{"compound": "titanium tin selenide (TiSnSe₄)", "space_group": "C2/m, no. 12", "method": "r²SCAN+rVV10", "400–700 nm absorption cross section per volume of a sphere in water in the small-particle limit [μm²/μm³]": 12, "700–1350 nm absorption cross section per volume of a sphere in water in the small-particle limit [μm²/μm³]": 5.2}
{"compound": "Ca₂ZnAl₂ intermetallic", "space_group": "C2/m, no. 12", "method": "r2SCAN", "400–700 nm absorption cross section per volume of a sphere in water in the small-particle limit [μm²/μm³]": 21, "700–1350 nm absorption cross section per volume of a sphere in water in the small-particle limit [μm²/μm³]": 5.6}
{"compound": "Zr₆SnBi intermetallic", "space_group": "Pm3̄, no. 200", "method": "r2SCAN", "400–700 nm absorption cross section per volume of a sphere in water in the small-particle limit [μm²/μm³]": 17, "700–1350 nm absorption cross section per volume of a sphere in water in the small-particle limit [μm²/μm³]": 5.5}
{"compound": "Ta6ReTc", "space_group": "I4/mmm", "method": "r2SCAN", "400–700 nm absorption cross section per volume of a sphere in water in the small-particle limit [μm²/μm³]": 12, "700–1350 nm absorption cross section per volume of a sphere in water in the small-particle limit [μm²/μm³]": 5.3}
{"compound": "Ba₃Pd₄Bi₄ intermetallic", "space_group": "Pmmm, no. 47", "method": "r²SCAN+rVV10", "400–700 nm absorption cross section per volume of a sphere in water in the small-particle limit [μm²/μm³]": 18, "700–1350 nm absorption cross section per volume of a sphere in water in the small-particle limit [μm²/μm³]": 8.1}
{"compound": "ScPdAu intermetallic", "space_group": "I4mm, no. 107", "method": "r2SCAN", "400–700 nm absorption cross section per volume of a sphere in water in the small-particle limit [μm²/μm³]": 13, "700–1350 nm absorption cross section per volume of a sphere in water in the small-particle limit [μm²/μm³]": 9.7}
{"compound": "europium ruthenium rhodium germanide (EuRuRhGe₂)", "space_group": "I4̄m2, no. 119", "method": "r2SCAN", "400–700 nm absorption cross section per volume of a sphere in water in the small-particle limit [μm²/μm³]": 17, "700–1350 nm absorption cross section per volume of a sphere in water in the small-particle limit [μm²/μm³]": 7.0}
{"compound": "AgMgTe2", "space_group": "Amm2", "method": "r²SCAN+rVV10", "400–700 nm absorption cross section per volume of a sphere in water in the small-particle limit [μm²/μm³]": 17, "700–1350 nm absorption cross section per volume of a sphere in water in the small-particle limit [μm²/μm³]": 9.3}
{"compound": "Pd4Pt5Zn2", "space_group": "C2/m", "method": "r2SCAN", "400–700 nm absorption cross section per volume of a sphere in water in the small-particle limit [μm²/μm³]": 15, "700–1350 nm absorption cross section per volume of a sphere in water in the small-particle limit [μm²/μm³]": 3.1}
{"compound": "Ca3Pt4Zn4", "space_group": "Immm", "method": "r2SCAN", "400–700 nm absorption cross section per volume of a sphere in water in the small-particle limit [μm²/μm³]": 18, "700–1350 nm absorption cross section per volume of a sphere in water in the small-particle limit [μm²/μm³]": 5.2}
{"compound": "Y₂IrPt₃Ga₄ intermetallic", "space_group": "P4̄m2, no. 115", "method": "r2SCAN", "400–700 nm absorption cross section per volume of a sphere in water in the small-particle limit [μm²/μm³]": 21, "700–1350 nm absorption cross section per volume of a sphere in water in the small-particle limit [μm²/μm³]": 5.6}
{"compound": "Sc₂CuAl₃ intermetallic", "space_group": "P6₃/mmc, no. 194", "method": "r2SCAN", "400–700 nm absorption cross section per volume of a sphere in water in the small-particle limit [μm²/μm³]": 17, "700–1350 nm absorption cross section per volume of a sphere in water in the small-particle limit [μm²/μm³]": 6.0}
{"compound": "Y2MgRu", "space_group": "P4/mmm", "method": "r2SCAN", "400–700 nm absorption cross section per volume of a sphere in water in the small-particle limit [μm²/μm³]": 19, "700–1350 nm absorption cross section per volume of a sphere in water in the small-particle limit [μm²/μm³]": 6.6}
{"compound": "yttrium palladium antimonide (YPdSb₂)", "space_group": "P4/nmm, no. 129", "method": "r2SCAN", "400–700 nm absorption cross section per volume of a sphere in water in the small-particle limit [μm²/μm³]": 20, "700–1350 nm absorption cross section per volume of a sphere in water in the small-particle limit [μm²/μm³]": 5.4}
{"compound": "Ca₆MgNi intermetallic", "space_group": "R3̄m, no. 166", "method": "r2SCAN", "400–700 nm absorption cross section per volume of a sphere in water in the small-particle limit [μm²/μm³]": 64, "700–1350 nm absorption cross section per volume of a sphere in water in the small-particle limit [μm²/μm³]": 4.6}
{"compound": "BaSr₂CaNi intermetallic", "space_group": "P4/mmm, no. 123", "method": "r2SCAN", "400–700 nm absorption cross section per volume of a sphere in water in the small-particle limit [μm²/μm³]": 39, "700–1350 nm absorption cross section per volume of a sphere in water in the small-particle limit [μm²/μm³]": 8.9}
{"compound": "gold tin telluride (AuSnTe₄)", "space_group": "P2/m, no. 10", "method": "r²SCAN+rVV10", "400–700 nm absorption cross section per volume of a sphere in water in the small-particle limit [μm²/μm³]": 14, "700–1350 nm absorption cross section per volume of a sphere in water in the small-particle limit [μm²/μm³]": 6.2}
{"compound": "Y₂Ru₂In₃ intermetallic", "space_group": "C2/m, no. 12", "method": "r2SCAN", "400–700 nm absorption cross section per volume of a sphere in water in the small-particle limit [μm²/μm³]": 15, "700–1350 nm absorption cross section per volume of a sphere in water in the small-particle limit [μm²/μm³]": 6.1}
{"compound": "indium tantalum selenide (In₂Ta₃Se₆)", "space_group": "P6̄m2, no. 187", "method": "r²SCAN+rVV10", "400–700 nm absorption cross section per volume of a sphere in water in the small-particle limit [μm²/μm³]": 9.7, "700–1350 nm absorption cross section per volume of a sphere in water in the small-particle limit [μm²/μm³]": 6.2}
{"compound": "TiRu4Al3", "space_group": "I4/mmm", "method": "r2SCAN", "400–700 nm absorption cross section per volume of a sphere in water in the small-particle limit [μm²/μm³]": 12, "700–1350 nm absorption cross section per volume of a sphere in water in the small-particle limit [μm²/μm³]": 8.8}
{"compound": "Ti₂PtCuGa₂ intermetallic", "space_group": "P6̄m2, no. 187", "method": "r2SCAN", "400–700 nm absorption cross section per volume of a sphere in water in the small-particle limit [μm²/μm³]": 15, "700–1350 nm absorption cross section per volume of a sphere in water in the small-particle limit [μm²/μm³]": 4.5}
{"compound": "TiTa₃ intermetallic", "space_group": "P4/mmm, no. 123", "method": "r2SCAN", "400–700 nm absorption cross section per volume of a sphere in water in the small-particle limit [μm²/μm³]": 19, "700–1350 nm absorption cross section per volume of a sphere in water in the small-particle limit [μm²/μm³]": 3.6}
{"compound": "ZrTi2Pt9", "space_group": "P4/mmm", "method": "r2SCAN", "400–700 nm absorption cross section per volume of a sphere in water in the small-particle limit [μm²/μm³]": 6.2, "700–1350 nm absorption cross section per volume of a sphere in water in the small-particle limit [μm²/μm³]": 2.2}
{"compound": "La4Ni2Ag3", "space_group": "P2/m", "method": "r2SCAN", "400–700 nm absorption cross section per volume of a sphere in water in the small-particle limit [μm²/μm³]": 22, "700–1350 nm absorption cross section per volume of a sphere in water in the small-particle limit [μm²/μm³]": 5.9}
{"compound": "Ta2Rh2Au", "space_group": "P4/mbm", "method": "r2SCAN", "400–700 nm absorption cross section per volume of a sphere in water in the small-particle limit [μm²/μm³]": 11, "700–1350 nm absorption cross section per volume of a sphere in water in the small-particle limit [μm²/μm³]": 5.1}
{"compound": "La₄SbPTe₂", "space_group": "P2/m, no. 10", "method": "r²SCAN+rVV10", "400–700 nm absorption cross section per volume of a sphere in water in the small-particle limit [μm²/μm³]": 8.8, "700–1350 nm absorption cross section per volume of a sphere in water in the small-particle limit [μm²/μm³]": 15}
{"compound": "calcium scandium selenide (CaSc₄Se₅)", "space_group": "C2/m, no. 12", "method": "r2SCAN", "400–700 nm absorption cross section per volume of a sphere in water in the small-particle limit [μm²/μm³]": 26, "700–1350 nm absorption cross section per volume of a sphere in water in the small-particle limit [μm²/μm³]": 14}
{"compound": "scandium zirconium arsenide (ScZrAs₂)", "space_group": "I4₁/amd, no. 141", "method": "r2SCAN", "400–700 nm absorption cross section per volume of a sphere in water in the small-particle limit [μm²/μm³]": 12, "700–1350 nm absorption cross section per volume of a sphere in water in the small-particle limit [μm²/μm³]": 12}
{"compound": "YCo₃Ni₂ intermetallic", "space_group": "P6/mmm, no. 191", "method": "r2SCAN", "400–700 nm absorption cross section per volume of a sphere in water in the small-particle limit [μm²/μm³]": 15, "700–1350 nm absorption cross section per volume of a sphere in water in the small-particle limit [μm²/μm³]": 4.6}
{"compound": "YPt₄ZnAl₂ intermetallic", "space_group": "R3̄m, no. 166", "method": "r2SCAN", "400–700 nm absorption cross section per volume of a sphere in water in the small-particle limit [μm²/μm³]": 21, "700–1350 nm absorption cross section per volume of a sphere in water in the small-particle limit [μm²/μm³]": 3.8}
{"compound": "YRh₄In₆ intermetallic", "space_group": "I4̄2m, no. 121", "method": "r2SCAN", "400–700 nm absorption cross section per volume of a sphere in water in the small-particle limit [μm²/μm³]": 20, "700–1350 nm absorption cross section per volume of a sphere in water in the small-particle limit [μm²/μm³]": 5.7}
{"compound": "ScHfRuRh intermetallic", "space_group": "P4mm, no. 99", "method": "r2SCAN", "400–700 nm absorption cross section per volume of a sphere in water in the small-particle limit [μm²/μm³]": 15, "700–1350 nm absorption cross section per volume of a sphere in water in the small-particle limit [μm²/μm³]": 5.0}